Computed values

HSE06 with spin–orbit coupling gives ZnSe0.625Te0.375/InP on InP(110) (remark: this method failed a lab check: barrier for electrons) a conduction band lineup (InP measured from ZnSe0.625Te0.375) of -0.399 eV.
r²SCAN+rVV10 gives the C2/m As2Te3(001)/R-3m GeSb2Te4(0001) interface a work of separation W_sep of 0.314 J m⁻², a shortest film–substrate distance of 3.36 angstrom and an interface dipole of 0.0891 eV.
r²SCAN+rVV10 gives I4/mmm TiH2(101) on P-421m AgYTe2(101) (remark: this method failed a lab check: work of separation) a work of separation W_sep of 0.876 J m⁻².
r²SCAN+rVV10 with HSE06 band edges gives I4/mcm CuAl2(101)/I-42d AgInS2(101) (remark: this method failed a lab check: a barrier's change between two metals on one substrate) an n-SBH of -0.117 eV and a p-SBH of 1.57 eV.
r²SCAN+rVV10 predicts that a SnS2/HfNBr heterobilayer has an interlayer binding energy of 13.1 meV/Å², an interlayer distance d of 3.46 angstrom and an interface dipole of 0.0471 eV.
r²SCAN+rVV10 predicts that the P63/mmc InSe(0001)/C2/m As2Te3(100) interface has a work of separation W_sep of 0.180 J m⁻², a shortest film–substrate distance of 3.54 angstrom and an interface dipole of 0.0494 eV.
r2SCAN meta-GGA gives Ta on amorphous HfO2 (remark: a learned potential made the glass) an electrode work function (WF) after interface cleavage of 4.00 eV and a rigid work of separation of 3.40 J m⁻².
r2SCAN meta-GGA predicts that FeCo3Al2 [P4/mmm, #123] has a formation energy per atom of -0.42 eV/atom.
r²SCAN+rVV10 gives R-3 SbI3(10-11) on I-42m Zr3GeO8(001) a work of separation W_sep of 0.315 J m⁻², a shortest film–substrate distance of 2.24 angstrom and an interface dipole of 0.115 eV.
r²SCAN+rVV10 gives a SrFI/MoO3 heterobilayer (remark: unreliable, as it has next to no gap) an interlayer binding energy of 7.01 meV/Å², an interlayer distance d of 3.20 angstrom and an interface dipole of -0.0547 eV.
r²SCAN+rVV10 predicts that the Pnma BaCO3(001)/I-42d CuInS2(101) interface has a work of separation W_sep of 0.467 J m⁻², a shortest film–substrate distance of 2.13 angstrom and an interface dipole of -1.74 eV.
r²SCAN+rVV10 gives the Pm-3n Nb3Pt(110)/Fm-3m Au(111) interface a work of separation W_sep of 3.90 J m⁻², a shortest film–substrate distance of 2.64 angstrom and a work function difference (Nb3Pt minus Au) of -1.09 eV.
r²SCAN+rVV10 gives single-layer GaSe in contact with Ti(10-10) (remark: the sheet didn't stay whole) an unrelaxed W_sep of 5.76 J m⁻², a monolayer–substrate separation of 1.23 angstrom, a contact work function of 3.90 eV and a shift of the vacuum level caused by the 2D overlayer of 1.35 eV.
r²SCAN+rVV10 predicts that the Pnma Ca2Ge(100)/Pnma Ca2Si(100) interface, lattice match 2 has a work of separation W_sep of 1.71 J m⁻², a shortest film–substrate distance of 3.05 angstrom and an interface dipole of 0.0541 eV.
r²SCAN+rVV10 with HSE06 band edges gives an I-42d ZnGeP2(100)/Fm-3m KBr(100) heterostructure, lattice match 2 a valence band lineup (ZnGeP2 measured from KBr) of 1.33 eV and a conduction band lineup (ZnGeP2 measured from KBr) of -2.32 eV.
r²SCAN+rVV10 with HSE06 band edges gives I41/amd Mg2NF(001) on C2/m Ga2O3(100) a valence band lineup (Mg2NF measured from Ga2O3) of 2.11 eV and a conduction band lineup (Mg2NF measured from Ga2O3) of 1.61 eV.
r²SCAN+rVV10 with HSE06 band edges predicts that PbO on PtTeS (remark: unreliable, as it has next to no gap) has a conduction band lineup (PbO measured from PtTeS) of 2.57 eV.
r²SCAN+rVV10 gives the Fm-3m ThSe(100)/Pm-3m FeCo(110) interface a work of separation W_sep of 2.35 J m⁻², a shortest film–substrate distance of 2.54 angstrom and a work function difference (ThSe minus FeCo) of -2.24 eV.
r²SCAN+rVV10 with HSE06 band edges gives P4/mmm Sr2Nb5O9(001)/Pnma Nd2S3(101) (remark: this method failed a lab check: a barrier's change between two metals on one substrate; 4f levels left out) an n-SBH of -0.0487 eV and a p-SBH of 1.48 eV.
HSE06 with spin–orbit coupling predicts that GaN/In0.25Al0.75N grown on ZnO(10−10) (remark: this method failed a lab check: barrier for holes) has a valence band lineup (GaN measured from In0.25Al0.75N) of 0.288 eV.
r²SCAN+rVV10 predicts that the P-62m SrAs(10-10)/F-43m ZnTe(110) interface has a work of separation W_sep of 0.804 J m⁻², a shortest film–substrate distance of 2.43 angstrom and an interface dipole of -1.27 eV.
r2SCAN meta-GGA predicts that Ti5N2 [C2/c, #15] has a net spin moment of 0.00 μB/atom.
r²SCAN+rVV10 with HSE06 band edges gives single-layer GeSe in contact with Os(0001) (remark: the sheet didn't stay whole; this method failed a lab check: a barrier's change between two contacts, against spectra) an n-SBH of 0.840 eV and a p-SBH of 1.03 eV.
r²SCAN+rVV10 gives the Fm-3m Ag(110)/Fm-3m GeTe(110) interface, lattice match 4 a shortest film–substrate distance of 2.90 angstrom and an interface dipole of -0.456 eV.
r²SCAN+rVV10 with HSE06 band edges gives a P-4m2 Ga2AsP(100) [zincblende (110)]/Fd-3m Ge(100) heterostructure, lattice match 4 a valence band lineup (Ga2AsP measured from Ge) of -0.700 eV and a conduction band lineup (Ga2AsP measured from Ge) of 0.389 eV.
r²SCAN+rVV10 with HSE06 band edges gives a Cmcm Ca3VN3(001)/F-43m GaAs(110) heterostructure a valence band lineup (Ca3VN3 measured from GaAs) of -0.635 eV and a conduction band lineup (Ca3VN3 measured from GaAs) of -0.0336 eV.
r²SCAN+rVV10 predicts that the P21/c Pd7Se2(001)/F-43m AlSb(100) interface has a shortest film–substrate distance of 2.42 angstrom and an interface dipole of 0.189 eV.
r²SCAN+rVV10 predicts that the Pm-3m YMg(110)/Pnma CsPbBr3(010) interface, lattice match 2 (remark: this method failed a lab check: work of separation) has a work of separation W_sep of 1.50 J m⁻².
HSE06 with spin-orbit coupling where it matters, over all directions gives Zn4SeS3 [R3m, #160] an average electron effective mass of 0.19 m_0.
HSE06 with r²SCAN's spin-orbit shift gives a MoTe2/MoSe2 heterobilayer a theoretical band gap Eg of MoSe2 of 1.79 eV and a theoretical band gap Eg of MoTe2 of 1.37 eV.
r²SCAN+rVV10 predicts that the Cmcm SrSn(010)/C2/c Bi2Se3O10(11-1) interface has a shortest film–substrate distance of 2.39 angstrom and an interface dipole of -1.91 eV.
r²SCAN+rVV10 gives the Cmcm ScGe2(010)/Fm-3m Pd(100) interface a work of separation W_sep of 4.68 J m⁻², a shortest film–substrate distance of 2.55 angstrom and a work function difference (ScGe2 minus Pd) of -0.0962 eV.